Simulation summary

formula	symmetry	theory	remark	ΔE_mix vs. Fm-3m Ba6HfO8 and Fm-3m Pb6HfO8 [meV/atom]
Ba2Pb4HfO8	I4/mmm	SevenNet-0 (machine-learned potential)	doubtful: the cell and its end members may not have kept one structure	-6.379